Computed values

r2SCAN+D3(BJ) run on tetragonal GaRh₆Mo (P4/mmm, tetragonal) finished: formation energy from the elements = -0.34 eV atom⁻¹
DFT-PBEsol run on monoclinic Sc₅Y₃N₈ (Cm, monoclinic), neutral missing Sc atom (site 1 of 5), supercell size: 32 atoms, reference: pure elements finished: defect formation energy = 9.65 eV
DFT-PBEsol run on monoclinic Tl₂KBr₃ (C2/m, monoclinic), Te at the Br position (site 2 of 2), substitution level 1/15 finished: substitution energy = 2.50 eV
MACE-MPA-0 (machine-learned potential) run on NaAuO2 (Cmcm), neutral O interstitial, 48-atom cell, from the pure elements finished: defect formation energy = 0.91 eV